Computed values

| compound | symmetry | method | softest optical mode frequency at q = 0 (negative if unstable) [cm-1] |
|---|---|---|---|
| V2Se3 | Cm | DFT (PBEsol) | 83.30 |
| V2Sn3Se10 | No. 12 | rVV10 | -92.89 |
| KBiSe2 | R3m | MACE-MPA-0 (machine-learned potential) | 59.71 |
| Ru3PtAl4 | No. 166 | DFT (PBEsol) | 129.8 |
| La2HfZrPt2 | No. 72 | PET-MAD-S 1.6 (machine-learned potential) | 46.82 |
| Ti5Ru6Al | Immm | DFT (PBEsol) | 140.3 |
| MnNi3Ga2 | No. 164 | r2SCAN meta-GGA | 86.24 |
| Ta4VMo | No. 123 | PET-MAD-S 1.6 (machine-learned potential) | 67.13 |